Crystal; Case; Method; Remark; (0/-1) charge transition level above the VBM of InAs [eV]
interstitial H near the interface of HfO2 on In-terminated InAs(001); 7.1 Å into the InAs from interface 2, the lower cation-terminated (001) face of InAs against HfO2, bonded to 1 As at charge +1, bonded to 1 In at charge -1; TASK; "one site in one model; a metastable level in HSE06; its depth differs with its charge; the same calculation in HSE06 missed its lab check"; 0.21